Simulation summary

r²SCAN+rVV10 predicts that rhombohedral antimony (R3̄m, no. 166) has an averaged Sb self-IFC of 86 N/m.
HSE06+SOC predicts that electron transport in Ba₂SSe₃Ti (Immm, no. 71) has a 300 K Seebeck coefficient when doped to 1e+18 carriers per cubic centimeter of -427 μV/K, a 300 K Seebeck coefficient when doped to 1e+19 carriers per cubic centimeter of -230 μV/K and a 300 K Seebeck coefficient when doped to 1e+20 carriers per cubic centimeter of -53 μV/K.
r2SCAN predicts that Y2Ag2SeS3 (Cm) (remark: signs depend on the cell's orientation) has an ionic Pockels coefficient r33 of 1.07 pm/V, an ionic Pockels coefficient r51 of 0.93 pm/V, an ionic Pockels coefficient r11 of 0.43 pm/V, an ionic Pockels coefficient r13 of 0.84 pm/V, an ionic Pockels coefficient r53 of -0.20 pm/V and an ionic Pockels coefficient r42 of -0.80 pm/V.
HSE06 predicts that Ba2SrY2Cu2PtO10 (C2/m) has an optical permittivity ε_opt of 4.27, a refractive index n of 2.07, a birefringence magnitude of 0.160, an optical reflectivity at photon energies below Eg of 0.121 and an electronic part of the polarisability (αel) of 31.4 Å³ per formula unit.
r2SCAN predicts that Ca2ZnWN4 (Pmn21) (remark: signs depend on the cell's orientation) has a clamped-ion electro-optic coefficient r33 of 0.93 pm/V, a clamped-ion electro-optic coefficient r23 of -0.64 pm/V, a clamped-ion electro-optic coefficient r42 of -0.59 pm/V, a clamped-ion electro-optic coefficient r13 of -0.35 pm/V and a clamped-ion electro-optic coefficient r51 of -0.38 pm/V.
r2SCAN predicts that CaPtSn (Pnma) has a square root of the per-axis mean-square displacement (MSD) of Ca at 298 K of 0.099 angstrom, a square root of the per-axis mean-square displacement (MSD) of Pt at 298 K of 0.092 angstrom and a square root of the per-axis mean-square displacement (MSD) of Sn at 298 K of 0.087 angstrom.
r²SCAN+U predicts that NiCoGeO4 (Imma) (at 300 K) has a frequency ω at which the normalized cumulative κL reaches 50% of 80 1/cm and a frequency ω at which the normalized cumulative κL reaches 90% of 177 1/cm.
r2SCAN gives AsGaO₃ (Cm, no. 8) a wavenumber of the most intense Raman band of 486 1/cm, an integrated intensity of the strongest Raman line as a percentage of the total of 28, a scattering efficiency per unit path length and solid angle of the strongest Raman peak of 93 ×10⁻⁹ per cm per sr, a total Raman scattering efficiency of 340 ×10⁻⁹ per cm per sr and a directionally averaged high-frequency permittivity of 3.83.
HSE06+SOC predicts that electron transport in F₆MgSnZn (P312, no. 149) has a 900 K Seebeck coefficient when doped to 1e+18 carriers per cubic centimeter of -608 μV/K, a 900 K Seebeck coefficient when doped to 1e+19 carriers per cubic centimeter of -412 μV/K, a 900 K Seebeck coefficient when doped to 1e+20 carriers per cubic centimeter of -231 μV/K and a 900 K Seebeck coefficient when doped to 1e+21 carriers per cubic centimeter of -122 μV/K.
r2SCAN gives SrGdSi4N7 (P63mc) a formation energy from the elements of -1.4 eV per atom.
r²SCAN+U and HSE06 gives stibivanite (VSb2O5) (C2/c) an ε(0) of 10.
r²SCAN+rVV10 gives Ta₂Te₃ (C2/m, no. 12) a first-neighbor distance r(Ta–Te) of 2.78 angstrom.